Computed values

At the PBEsol ΔSCF on r²SCAN+rVV10 geometries level, a surface Hf atom (bonded to 6 O, and to Cl of the adsorbate; 1.1 Å below the adsorbate-free surface's top heavy atom) beside the adsorbed product of the step O-H* + AlCl3 → O-AlCl2* + HCl on hydroxylated (001) surface of monoclinic HfO$_{2}$ with 7.6 bridging OH groups per nm² (areal coverage of 0.95 per square nanometer) (remark: its lab check passed, but had no case like this; its calibration, in a metal, may not carry over; the product may have lower forms; less sure for a transition metal in a compound) shows a core-level Hf 4f7/2 binding energy (from the vacuum level of the adsorbate-free surface, calibrated to one measured line) of 21.02 eV.